Computed values

formula & system & functional & mean Bader charge of Ga [e] & mean Bader charge of Hf [e] & mean Bader charge of Zr [e] & mean Bader charge of O [e] \\
\hline
Ga-doped monoclinic Hf$_{0.5}$Zr$_{0.5}$O$_2$ (P21/c) with Ga on 6.25% of cation sites and charge-compensating vacancies on 1.56% of O sites & polar-phase (001) in-plane lattice, ε$_∥$ = -3%, this phase in its lowest-energy epitaxial orientation, single quasirandom Hf$_{15}$Zr$_{15}$Ga$_2$O$_{63}$ supercell & r2SCAN+rVV10 & 2.01 & 2.71 & 2.67 & -1.34 \\